[r2SCAN+rVV10] C9H13CuIN9S3 (P-1): elastic constant (C45) = 2.1 GPa, elastic constant (C46) = -0.6 GPa, elastic constant (C56) = -0.1 GPa